DFT results

Q: What does r²SCAN+rVV10 give for chromium(III) oxychloride (Pmmn, #59)?
A: The exfoliation energy without dispersion correction is 2.3 meV Å⁻².